First-principles data

With r2SCAN+rVV10, we obtain for a surface Cu atom (bonded to 9 Cu, and to Zn of the adsorbate; level with the adsorbate-free surface's top heavy atom; one of 3 alike) beside intact adsorbed ZnCl2 on bare (111)-oriented copper surface (surface concentration Γ = 1.14 nm⁻²) (remark: at best metastable, as a reacted form is lower) a shortest bond length Cu-Cu of 2.47 Å, a longest bond length Cu-Cu of 2.57 Å and a bond length Cu-Zn (to the adsorbate) of 2.48 Å.
Calculations on the aqueous Ge–Si oxidation reaction between H2O2 and the Ge(SiH3)(OH)2–SiH3 molecular cluster model of SiGe (no further explicit waters, etchant at 1 mol/L, one-step oxidation) with DLPNO-CCSD(T)/CBS//B3LYP-D4 plus ωB97M-V/SMD solvation (remark: this method missed its lab check; the change with temperature is unreliable; B3LYP-D4 and ωB97M-V disagree, so the saddle may be misplaced; a lower path may exist; ωB97M-V's barriers for Ge and SiGe are far above those from measured etch rates) yield a log10 of the Eyring rate per bond in s⁻¹ (80 °C, 1 mol/L of etchant) of -8.3.
Calculations on gaseous GaMe(tBu) (name: (tert-butyl)(methyl)gallium) with ωB97M-V//ωB97X-D3(BJ) yield a change in the cation's energy on relaxing from the neutral's geometry of -1.01 eV and a change in the anion's energy on relaxing from the neutral's geometry of -0.34 eV.
With RPBE//r2SCAN+rVV10, we obtain for the reaction Hf* + CH3COOH(g) → Hf(CH3COO)* + H* (on O) at a top Hf atom (originally bonded to 6 O) on bare m-HfO2(-111) surface (1.31 nm² supercell) (remark: not checked against measurements) a reaction energy of the ligand's uptake of -1.58 eV.
Calculations on the dissociation of SnF(OH) into Sn(OH) and F in the gas phase with B2GP-PLYP-D3(BJ)//ωB97X-D3(BJ) (remark: not checked against measurements) yield a bond dissociation energy at 0 K of 5.30 eV.
With HSE06 ΔSCF on r2SCAN+rVV10 geometries, we obtain for an Al atom (bonded to 2 C and Cl, and to O of the surface) of intact adsorbed AlMe2Cl on α-cristobalite SiO2(101) slab with single (Q3) silanols at a coverage of 4.9 nm⁻² (surface concentration Γ = 0.61 nm⁻²) (remark: its lab check passed, but had no case like this; its calibration, in a metal, may not carry over) a core-level Al 2p3/2 binding energy (from the vacuum level of the adsorbate-free surface, calibrated to one measured line) of 79.20 eV.
With HSE06 on r2SCAN geometries, we obtain for a Zn atom (neighbours O at 1.90, 1.97, 2.05 and 2.06 Å; H at 1.78 Å; nearest metal Zn at 2.96 Å; 1.78 Å from the defect) at interstitial H (charge 0; as H on metal; nearest metals Zn at 1.8 Å, Zn at 1.8 Å, Ga at 3.1 Å, In at 3.1 Å and Zn at 3.2 Å) in amorphous In-Ga-Zn oxide (In:Ga:Zn = 1:1:4) (remark: a learned potential made the glass; the structure isn't a minimum in HSE06; this form is never the stable one in HSE06) a net s spin on the atom (in its PAW sphere) of -0.013 electrons, a net p spin on the atom (in its PAW sphere) of 0.003 electrons and a net d spin on the atom (in its PAW sphere) of 0.066 electrons.
Calculations on a Ta_{i} center in cubic boron arsenide with DD-RSH-CAM yield a distance from the Ta atom to its nearest neighbour, B (charge +2) of 2.10 Å and a distance from the Ta atom to its nearest neighbour, B (charge -1) of 2.13 Å.
With ωB97M-V//ωB97X-D3(BJ), we obtain for the product complex of the gas-phase abstraction MoH2Cp2 + O → MoHCp2 + OH (spin multiplicity 3) (remark: not checked against measurements) an enthalpy at 298 K relative to the separated reactants of -358.2 kJ/mol.
Calculations on Sc20Al80 in amorphous form (structure obtained by quenching the liquid) with LDA on PBEsol geometries (remark: a learned potential made the glass) yield a density of states at the Fermi level of 0.51 states/(eV atom).
With r2SCAN + Kubo-Greenwood on PBEsol geometries, we obtain for random substitution of rhodium by silicon in Rh2Si in Pnma (mean over directions with stationary atoms, defect-to-lattice-site ratio 6.2:100, or 9% of the rhodium positions) (remark: not checked against measurements; the perfect host distorts too) a residual resistivity of 166 μΩ cm and a residual resistivity per defect concentration of 27 μΩ cm per % of sites.
With LAK on r2SCAN geometries, we obtain for an In atom (bonded to 5 O at 2.04 to 2.28 Å) in a-InGaZnO4 obtained at a quenching rate of 3 K ps⁻¹ (sample 5, generated by quenching, no defect introduced) (remark: such values missed their lab check, which had only other elements; a learned potential made the glass) a quadrupole coupling C_Q of ¹¹⁵In of -222 MHz.
Calculations on InGaZnO4:Si (R3m, 25% substitution on the Ga site, [Si] = 3.1×10²¹ cm⁻³) (crystal with separate Ga and Zn layers, neutral dopants in a periodic supercell, undoped r2SCAN lattice parameters, without SOC) with LAK on r2SCAN geometries (remark: the same calculation in HSE06 missed its lab check) yield a calculated change in the band gap (undoped host with as many electrons in jellium) of 0.034 eV, a rise of the absorption edge (undoped host with as many electrons in jellium) of 2.003 eV, an optical effective mass (undoped host with as many electrons in jellium) of 0.644 m_e and a unscreened plasma energy (undoped host with as many electrons in jellium) of 2.56 eV.
Calculations on the reaction Ge (second layer) + Si (top layer) → Ge (top layer) + Si (second layer) (direct exchange between the top two layers; the two bonded atoms swap places directly, with no adatom or vacancy to help) on hydrogen-terminated Si(001)-2×1 surface, in-plane strain −3.0% (positive = tensile) (2.22 nm² supercell) with HSE06-D3(BJ)//r2SCAN+rVV10 (remark: not checked against measurements) yield an activation barrier of 3.41 eV and a reverse barrier of 3.33 eV.
Calculations on an In dangling bond (backed by two As and one O) with added Cl near the interface of HfO2 on In-terminated InAs(001) (d = 0.2 Å into InAs, measured from interface 1 (HfO2 on the upper, cation-terminated (001) face of InAs)) with HISS (remark: one site in one model; the site was built around H, so may be tight; a lower structure may be missing; the passivant also bonds to other atoms; not checked against measurements) yield a binding energy (positive if bound) relative to a free Cl atom (charge 0 before and after) of 3.44 eV, a binding energy (positive if bound) relative to a free Cl atom (Fermi level at the VBM of InAs) of 2.24 eV, a binding energy (positive if bound) relative to a free Cl atom (Fermi level at mid-gap of InAs) of 2.52 eV and a binding energy (positive if bound) relative to a free Cl atom (Fermi level at the CBM of InAs) of 2.79 eV.
Calculations on the reaction CH2NH2* → CH2* + NH2* on Al-terminated RuAl(100) with harmonic transition-state theory on optB88-vdW//rev-vdW-DF2 (remark: the same calculation in rev-vdW-DF2 missed its lab check on barriers; a stray imaginary mode, so a lower structure may lie near) yield a log10 of the forward rate constant in s⁻¹ (200 °C) of 3.1, a log10 of the forward rate constant in s⁻¹ (300 °C) of 5.3, a log10 of the forward rate constant in s⁻¹ (400 °C) of 6.9 and a log10 of the backward rate constant in s⁻¹ (300 °C, per site at unit coverages) of 1.9.